r²SCAN predicts that CuZr [Cmcm] (remark: doubtful) has an avg. Fermi velocity vF of 2.589 10⁵ m/s.
GGA-PBEsol gives SnCuAl2 [No. 99] (remark: doubtful) an avg. Fermi velocity vF of 8.938 10⁵ m/s.
TPSS gives ZrSc2Ba [No. 187] (at the lattice parameters of BaY2Zr) (remark: doubtful) an avg. Fermi velocity vF of 2.013 10⁵ m/s.
GGA-PBE predicts that hcp Zn [No. 194] (remark: doubtful) has an avg. Fermi velocity vF of 14.50 10⁵ m/s.
WC predicts that AlInNSb [No. 160] (+3% shear, axes [0001] and [1-100]) (remark: doubtful) has an avg. Fermi velocity vF of 3.959 10⁵ m/s.
PBE+D3(BJ) predicts that MgGePSb [No. 160] (remark: doubtful) has an avg. Fermi velocity vF of 3.296 10⁵ m/s.
GGA-PBEsol gives Al3Sn [No. 65] (remark: doubtful) an avg. Fermi velocity vF of 11.17 10⁵ m/s.
r²SCAN gives hexagonal close-packed Mg (remark: doubtful) an avg. Fermi velocity vF of 9.252 10⁵ m/s.
GGA-PBEsol gives AgF [Fm-3m] (on the lattice of NaF) an avg. Fermi velocity vF of 2.359 10⁵ m/s.
SCAN predicts that PbTiCSn [No. 156] (remark: doubtful) has an avg. Fermi velocity vF of 2.852 10⁵ m/s.
GGA-PBE gives rock salt ZnSe an avg. Fermi velocity vF of 4.838 10⁵ m/s.
GGA-PBE gives WMn2Sn [Fm-3m] (+2.4% biaxial strain in the (001) plane) an avg. Fermi velocity vF of 2.603 10⁵ m/s, a strain energy of 19.15 meV per atom and an average in-plane normal stress (+ tensile, − compressive) of 8.905 GPa.
vdW-DF gives NbTaAsP [No. 44] (-1.5% (001) biaxial strain) an avg. Fermi velocity vF of 3.340 10⁵ m/s.
GGA-PBE gives L12 LuAl3 [Pm-3m] (+1% biaxial strain in the (001) plane) (remark: doubtful) an avg. Fermi velocity vF of 6.765 10⁵ m/s.
LDA predicts that TiVMnFe [P4mm] (at 10 GPa) has an avg. Fermi velocity vF of 3.568 10⁵ m/s.
WC gives ScNi [No. 221] an avg. Fermi velocity vF of 6.108 10⁵ m/s.
SCAN predicts that In2NSb [P3m1] (remark: doubtful) has an avg. Fermi velocity vF of 3.737 10⁵ m/s.
LDA predicts that YbGeP2 [No. 156] (at 2 gigapascals) has an avg. Fermi velocity vF of 1.512 10⁵ m/s.
GGA-PBEsol gives InCu [No. 187] (remark: doubtful) an avg. Fermi velocity vF of 10.18 10⁵ m/s.
GGA-PBE predicts that ordered Si0.5Ge0.5 [No. 194] has an avg. Fermi velocity vF of 11.68 10⁵ m/s and a ΔE (vs. P21 phase) of 330.9 meV per atom.
LDA predicts that Ag3In [Cmmm] (remark: doubtful) has an avg. Fermi velocity vF of 11.72 10⁵ m/s.
GGA-PBE predicts that NiCoAl2 [No. 123] (remark: doubtful) has an avg. Fermi velocity vF of 3.751 10⁵ m/s.
GGA-PBE gives ordered In0.75Ga0.25 [No. 65] ((100)-plane biaxial strain: -4.5%, cell clamped out of plane) (remark: doubtful) an avg. Fermi velocity vF of 11.71 10⁵ m/s.
LDA predicts that BiGd [No. 225] (-0.8% (111) biaxial strain) has an avg. Fermi velocity vF of 7.222 10⁵ m/s and a maximum local spin moment of 7.039 μB.
MS2 gives Ni3Si [No. 221] an avg. Fermi velocity vF of 1.798 10⁵ m/s.
GGA-PBE gives ZrHfSi2 [Pmmm] (on the lattice of ZrTiSi2) an avg. Fermi velocity vF of 5.524 10⁵ m/s.
r²SCAN gives VP2 [No. 191] (remark: doubtful) an avg. Fermi velocity vF of 4.937 10⁵ m/s.
GGA-PBE gives CuAu [P4/mmm] (on the lattice of CuIn) (remark: doubtful) an avg. Fermi velocity vF of 9.095 10⁵ m/s.
revPBE predicts that ordered W0.5Mo0.5N [No. 156] (+2% (10-10) biaxial strain) (remark: doubtful) has an avg. Fermi velocity vF of 3.456 10⁵ m/s.
LDA predicts that Sn2Sr [No. 191] (remark: doubtful) has an avg. Fermi velocity vF of 7.175 10⁵ m/s.
GGA-PBE predicts that B2 PdMn (remark: not the ground state; doubtful) has an avg. Fermi velocity vF of 5.097 10⁵ m/s.
r2SCAN+rVV10 gives InCu3 [No. 164] an avg. Fermi velocity vF of 8.827 10⁵ m/s.